Computed values

| Crystal | Space group | Case | Functional | Remark | Result | measured |
|---|---|---|---|---|---|---|
| Sc₄TiSb₅ | - | film with its surfaces parallel to the (001) planes, film thickness ~14 Å, {100}-oriented with respect to the parent cubic axes, La in place of the outermost Sc | DFT (LDA) | - | work function 4.7 eV | - |
| YNb2Ru3 | P4/mmm | - | DFT-HSE06 | - | density of states within about 0.4 eV of the Fermi level 0.519 states/eV per atom | - |
| vanadium(IV) telluride | R3m | ultrathin sheet, 2L | DFT (LDA) | - | magnetic moment 0.3 μB per atom | - |
| MnPd₁₀ | C2/m | - | SevenNet-l3i5 (machine-learned potential) | - | volume 15 Å³ per atom | - |
| MgCu₂Zn₁₀ | P1̄ | neutral Cu monovacancy (V_Cu), vs. pure elements, 26 atoms/cell | DFT (LDA) | doubtful: it includes the strain energy of another functional's geometry | formation energy 0.8 eV | - |
| Zr3Fe2Ir | P4/mmm | (110) surface, 4.5 Å film | DFT-HSE06 | doubtful | magnetic moment 0.4 μB per atom | - |
| TaTe₂Br₂ | C2/m | - | DFT-r2SCAN | - | density of states within about 0.2 eV of the Fermi level 0.364 states/eV per atom | - |
| HfZrSe₂Te₂ | Pm | ultrathin sheet, 1 ML | r2SCAN+D3(BJ) | - | ionization energy 5.0 eV | - |
| Ga2Al3PAs4 | Imm2 | - | DFT-PBEsol | without LO-TO splitting | highest zone-center phonon 415 cm⁻¹ | - |
| RbAuC2 | P4/mmm | (110) surface, 6.3 Å film | HSE12+SOC | - | electron affinity 2.1 eV | - |
| Sc₄IrCoNi₂ | R3̄m | (112̄0) surface plane, film thickness 8.9 Å | DFT-r2SCAN | - | mean distance to the nearest neighbour 2.614 Å; distance between the film's outermost nuclei 6.822 Å; shortest distance between two atoms 2.498 Å | - |
| HfTi3Mn2 | P4/mmm | (110) surface, 8.5 Å film | DFT-r2SCAN | - | mean distance to the nearest neighbour 2.509 Å; distance between the film's outermost nuclei 6.497 Å; shortest distance between two atoms 2.393 Å | - |
| Se2S | P1 | neutral Se-on-S antisite (site 1 of 2), 36-atom cell | HSE06+D3(BJ) | - | calculated widest gap near the Fermi level 2.045 eV; calculated gap between filled and empty levels 2.045 eV | - |
| Tl₂CdGeSe₄ | I4̄2m | - | DFT-HSE06 | - | lattice constant a 8.154 Å; lattice constant c 6.805 Å; density 6.678 g/cm³; mean distance to the nearest neighbour 2.670 Å; mean distance from Tl to its 10 nearest neighbours 3.483 Å | a = 8.014, c = 6.723 Å (tetragonal), density 6.995 g/cm³ (tetragonal, calculated from X-ray cell) |
| ZrTiNbN₃ | C2/c | (010) surface plane, film thickness 4.7 Å | DFT-HSE06 | - | calculated band gap 0.0 eV | - |
| Sc₄Ge₂O | I4/mmm | substitutional Bi on the Ge site (Bi_Ge), 1 out of 10 | DFT (LDA) | - | density of states within about 0.4 eV of the Fermi level 0.793 states/eV per atom | - |